First-principles data

SevenNet-0 (machine-learned potential) gives the point defect Ag(i)× in Ag2Au3In3 [C2/m, no. 12] (24-atom cell, from the pure elements) (remark: doubtful: the cell, or its vacuum, may be too small for this result) a ΔEf of 0.57 eV.